DFT results

When a substitutional vanadium impurity at the Ta site in cubic double perovskite Sr<sub>2</sub>AlTaO<sub>6</sub> (site fraction 1/4) is calculated with HSE06, the calculated highest occupied to lowest unoccupied eigenvalue gap is 3.108 eV.
When the (10-10) surface of scandium bismuth selenide (Sc<sub>2</sub>BiSe) (R-3m) (4.6 Å thick layer) is calculated with HSE06 (remark: doubtful), the work function is 4.19 eV.